{"compound": "chromium oxybromide (CrOBr)", "system": "two-dimensional structure", "method": "PBEsol", "electron affinity (EA) [eV]": 4.72}